First-principles data

Crystal & Space group & Case & Method & Refractive index n at 589 nm from the HSE06 band structure (below the direct band gap) & Refractive-index anisotropy Δn at 589 nm from the HSE06 electronic structure (when below the direct energy gap) \\
\hline
Rh(NO3)3 & R-3c & wavelength: 589 & HSE06 with independent particles, at 589 nm & 1.72 & 0.252 \\